[HISS] orthorhombic WNbFe (space group Imma, no. 74): DOS near E_F (about ±0.2 eV) = 0.394 states/eV per atom, spin polarisation near the Fermi level = -1.66 %, highest spin moment of any atom = 2.717 μ_B
[PBEsol+SOC] WTiSi3C5 (space group P3m1), -0.8% uniaxial strain along [11-20] (remark: doubtful: the cells may differ in a second way, such as a distortion that only some of them made, so their differences needn't come from the stated change): DOS near E_F (about ±0.2 eV) = 0.266 states/eV per atom
[r2SCAN meta-GGA] trigonal AuAgCl6 (space group P312, no. 149) (remark: doubtful): mean radius of the first coordination shell around the chlorine site = 2.379 Å
[HSE06 hybrid DFT] Nb5Mn (space group Cmmm) (remark: without LO-TO splitting): highest-frequency Γ mode without LO–TO splitting = 271 1/cm
[r2SCAN meta-GGA] Ga2S2Te (space group I41md), -0.75% biaxial strain in the (110) plane: static k value = 8
[DFT-LDA] tetragonal Sn3Si7 (space group I-4m2, no. 119), in the unit cell of Ge3Si7: DOS near E_F (about ±0.2 eV) = 0.152 states/eV per atom
[HSE06 hybrid DFT] Sc2InGaN4 (space group Cmmm): calculated VBM–CBM gap = 1.5 eV
[DFT (PBEsol)] CsLiCdO2 (space group C2/m): lowest optical-branch frequency at the BZ center (negative for an imaginary mode) = 42.20 1/cm, mean high-frequency relative permittivity = 4.193, static refractive index n(0) averaged over directions = 2.048
[rSCAN] B6C (space group R-3m) (remark: doubtful: it includes the strain energy of another functional's geometry): formation energy = -0.1 eV per atom
[DFT (PBEsol)] TaTiMo3 (space group I4mm): formation energy = -0.2 eV per atom
[DFT (PBEsol)] tetragonal AuInAg2 (space group P4/mmm, no. 123): elastic stiffness coefficient c33 = 112.2 GPa, elastic stiffness coefficient c44 = 31.45 GPa, unscreened plasma energy averaged over polarisation directions = 7.806 eV, in-plane Drude plasma frequency = 8.170 eV, Drude plasma frequency for light polarized along c = 7.022 eV, orientation-averaged ρλ product = 10.22 10⁻¹⁶ Ω m²
[HISS] tetragonal In2GeTe (space group I-42d, no. 122), -0.8% equibiaxial strain in (001): calculated lowest direct band-gap energy E_dir = 0.814 eV, total energy per atom referenced to zero strain = 0.898 meV per atom, half-trace of the in-plane stress tensor (compression negative) = -0.568 GPa